r²SCAN-D4/SMD//B3LYP-D4 gives Si-N bond breaking by H2O, with assistance from H3PO4, in the water-solvated Si(NH2)3-N(CH3)SiH3 cluster model of SiCN (plus 3 explicit H2O, etchant conc. 1 M, proceeding associatively) (remark: this method missed its lab check) a Gibbs energy of the eighth intermediate relative to the separated reactants (adduct, 25 °C) of -52.3 kJ/mol and a G_rel of the product complex (25 °C, reference: infinitely separated reactants) of -108.0 kJ mol⁻¹.
r²SCAN-D4/SMD//B3LYP-D4 predicts that the aqueous cleavage of the Si-O bond of Si(NH2)2(OH)-OSiH3 (a cluster model of silicon oxynitride) by water (helped by H3PO4) (3 further explicit waters, etchant at 1 mol/L, associative path) (remark: this method missed its lab check) has a Gibbs energy of the eighth intermediate relative to the separated reactants (adduct, 25 °C) of -26.8 kJ/mol, a Gibbs energy of the ninth transition state relative to the separated reactants (Si-O breaks, 25 °C) of -15.5 kJ/mol and a G_rel of the product complex (25 °C, reference: infinitely separated reactants) of -62.4 kJ mol⁻¹.